Simulation summary

compound  symmetry  theory  result
C₉H₁₀N₂S  P1̄  r2SCAN+rVV10  average QTAIM charge of C 0.21 e; average QTAIM charge of H 0.06 e; average QTAIM charge of N -1.29 e; average QTAIM charge of S 0.04 e
Zr₆AgAu  Pm3̄  DFT (r2SCAN)  ε1 at 633 nm -15; ε2 at 633 nm 24
La₂Pd₄GaSn  P3̄m1  DFT (r2SCAN)  Sn 5p projected DOS at the Fermi level (states/eV per Sn atom) 0.86
FrAs₄O₆Br  P6/mmm  r2SCAN+rVV10  electric field gradient (EFG) Vzz at francium nuclei -1.95 ×10²¹ V/m²; quadrupole asymmetry parameter for francium 0.00; electric field gradient (EFG) Vzz at arsenic nuclei -24.9 ×10²¹ V/m²; quadrupole asymmetry parameter for arsenic 0.00; magnitude of CQ(As) 187 MHz; highest-frequency As NQR line 93.5 MHz
Zr₄Nb₂Al₃C₃  C2/c  DFT (r2SCAN)  per-atom electron population of the occupied Zr(4d) states 2.9; band center ε_4d − EF of occupied Zr states -2.49 eV; per-atom electron population of the occupied Nb(4d) states 4.1; band center ε_4d − EF of occupied Nb states -2.72 eV; per-atom electron population of the occupied Al(3p) states 2.2; band center ε_3p − EF of occupied Al states -2.32 eV
Sc₂Se₅O₁₃  P1̄  r2SCAN + SOC  valence-band spin splitting 0.00 meV; spin-splitting coefficient αVB 0.00 eV Å; energy separation of the spin-split conduction bands 0.00 meV; spin-splitting parameter α of the conduction band 0.00 eV Å
PdCu₃Al₂  Fddd  DFT (r2SCAN)  ε2 at 3 eV excluding the intraband (Drude) term 12; ε2 at 5 eV excluding the intraband (Drude) term 7.0
Nd₃IrO₇  P2₁/c  DFT (r2SCAN)  hole effective mass along b 3.5 mₑ; hole mass 6° off the c-axis 4.8 mₑ; hole effective mass mh* at 6° from the (100) normal 14 mₑ
AgO  I4₁/a  DFT (r2SCAN)  single-crystal elastic constant C11 110 GPa; single-crystal elastic constant C12 81.5 GPa; single-crystal elastic constant C13 67.1 GPa; single-crystal elastic constant C33 97.4 GPa; single-crystal elastic constant C44 36.0 GPa; single-crystal elastic constant C66 16.8 GPa
RbNaLiAs  R3m  r2SCAN+rVV10  conduction-band effective mass parallel to the ab plane 0.14 mₑ; electron effective mass me* along the c direction 0.17 mₑ
Pd8InAl2  C2/m  DFT (r2SCAN)  ρλ figure of merit along the worst transport axis 15.1 ×10⁻¹⁶ Ω m²
Mg₂Pd₉Sn  P4/mmm  DFT (r2SCAN)  mean imaginary part of the interband dielectric function from 800 to 2500 nm 50
C₈H₈Cu₂N₈  P2₁/c  r2SCAN+rVV10  electric field gradient (EFG) Vzz at copper nuclei -4.29 ×10²¹ V/m²; quadrupole asymmetry parameter for copper 0.58; magnitude of CQ(Cu) 22.8 MHz; highest-frequency Cu NQR line 12.0 MHz
CaPdPt₂  R3̄m  DFT (r2SCAN)  average QTAIM charge of Ca 1.44 e; average QTAIM charge of Pd -0.24 e; average QTAIM charge of Pt -0.60 e
Mn₃GaN  Pm3̄m  DFT (r2SCAN)  fractional change in magnetic moment per fractional change in volume 0.78; bulk modulus (K) 105 GPa
Na₂Ag₂NiCl₆  C2/m  r2SCAN+U+rVV10  ΔE to next VB (same spin) 0.00 eV
CrPd₂Pt  I4̄m2  DFT (r2SCAN)  DOS at EF with SOC 0.87 per eV per atom
KNiRuCl6  P312  r2SCAN+U+rVV10  enthalpy of formation -1.16 eV atom⁻¹
CsPb₂AlCl₈  P1̄  r2SCAN+rVV10  per-atom electron population of the occupied Cs(5p) states 6.0; centroid of the occupied Cs 5p PDOS (E_VBM = 0) -6.20 eV; per-atom electron population of the occupied Pb(6s) states 2.0; centroid of the occupied Pb 6s PDOS (E_VBM = 0) -5.85 eV; per-atom electron population of the occupied Pb(6p) states 1.2; per-atom electron population of the occupied Al(3p) states 1.6
Rb₃Mn₂F₇  I4/mmm  r2SCAN+U shifted to the HSE06 gap  photon energy hν at the 1 per micron onset of direct absorption 6.72 eV; theoretical optical absorption onset relative to Eg 1.55 eV; photon energy hν at the 10 per micron onset of direct absorption 7.71 eV; direct absorption coefficient at 589 nm 0.00 per μm; ideal PCE at 0.5 μm absorber thickness (direct transitions only) 0.0 %
Sr₃Pt₂P₄  C2/m  DFT (r2SCAN)  spectral position of the reflectivity minimum 680 nm; reflectivity at the dip wavelength 32 %
Ba(H₂Se)(SeH)₂  Pmc2₁  r2SCAN+rVV10  Bader volume averaged over Ba sites 28.5 Å³; Bader volume averaged over H sites 6.8 Å³; Bader volume averaged over Se sites 35.5 Å³
LaFeGe  P4/nmm  DFT (r2SCAN)  per-atom electron population of the occupied La(5d) states 2.3; band center ε_5d − EF of occupied La states -2.14 eV; per-atom electron population of the occupied La(4f) states 0.2; band center ε_4f − EF of occupied La states -1.76 eV; per-atom electron population of the occupied Fe(3d) states 6.7; band center ε_3d − EF of occupied Fe states -2.77 eV
La3Au2Ga3  Cmcm  DFT (r2SCAN)  nearest-neighbour Ga–Ga distance 2.52 angstrom; shortest Au–Ga bond length 2.66 angstrom; shortest La–Ga bond length 3.19 angstrom; shortest La–Au bond length 3.23 angstrom